Calculated properties

1. ordered Cd0.5Zn0.5In2O4 (F-43m): PBEsol (remark: doubtful) static dielectric constant 12
2. ordered Mg0.5Cd0.5O (R3m), under 4 GPa: LDA (remark: doubtful) static dielectric constant 8
3. Ag2LiRhH6 (P-3m1): PBEsol static dielectric constant 12
4. Sb2SeSTe (Cc): PBEsol (remark: doubtful) static dielectric constant 43
5. LiZnP (P4/nmm): PBEsol (remark: doubtful) static dielectric constant 24; vs experimental value: LiZnP (zincblende, F-43m): static permittivity 9.6
6. β-Ge3N4 (P63/m), at 10 GPa: r2SCAN static dielectric constant 9; vs experimental value: Ge3N4 (phase not stated): static permittivity 6.5 (film)
7. Ba2TlTaO6 (Fm-3m): r2SCAN static dielectric constant 41
8. Rb2ZnO2 (Ibam), in the unit cell of K2ZnO2: PBEsol static dielectric constant 11
9. InGa2AlAsP3 (Cm): r2SCAN static dielectric constant 12
10. CaSc2ZrO6 (R3), under 2.5 GPa: r2SCAN static dielectric constant 17
11. KNa2SbO4 (I-42m), in the unit cell of RbNa2SbO4: r2SCAN+D3(BJ) static dielectric constant 7
12. ordered KCaSb0.5As0.5 (P4mm): PBEsol static dielectric constant 15
13. Sr2CaPbS4 (P2/m): PBEsol static dielectric constant 17
14. layered hexagonal MgMoN2, +4.5% biaxial strain parallel to (10-10), zero out-of-plane strain: r2SCAN+D3(BJ) static dielectric constant 18
15. Sc4Al3GaO12 (P-1): PBEsol static dielectric constant 20
16. Cs2PbZnF6 (Fm-3m), in the unit cell of Rb2PbZnF6: r2SCAN static dielectric constant 10
17. Na3SeO4H (P-43m): r2SCAN static dielectric constant 7
18. rubidium bisulfide (RbHS) (Cmcm): AM05 static dielectric constant 7
19. sodium metagallate (NaGaO2) (R-3m): r2SCAN static dielectric constant 10
20. YAgSeS (P3m1), 1 + 1 superlattice: PBEsol static dielectric constant 15
21. PbB2Se4 (I422): PBEsol static dielectric constant 30
22. ordered Ba0.5Ca0.5Mg2SbBi (Cm): PBEsol (remark: doubtful) static dielectric constant 19
23. K2AuCuS2 (C2/m), on the lattice of K2AuCuSe2: r2SCAN static dielectric constant 11
24. BiSAt (P21/m): PBEsol static dielectric constant 26
25. MgAs2 (Pna21): r2SCAN static dielectric constant 9
26. BaSrMgMoO6 (F-43m), under 5 GPa: PBEsol static dielectric constant 27
27. ordered SrTe0.25Se0.75 (R-3m): r2SCAN+D4 static dielectric constant 10
28. NaSr2AcTe2Se2 (P2/m), +3% uniaxial deformation along [010]: r2SCAN static dielectric constant 14
29. B3 aluminum monophosphide, under +3% shear between [110] and [001]: PBEsol static dielectric constant 11; vs experimental value: unstrained AlP (zincblende, F-43m): static permittivity 9.8 (298 K)
30. ordered Mg0.5Cd0.5SiP2 (I-4): r2SCAN+D3(BJ)-ATM static dielectric constant 11
31. Rb2Na2ZrS3Se (P1): r2SCAN static dielectric constant 6
32. MgZn4SeTe4 (R3m), at 2 GPa: r2SCAN static dielectric constant 10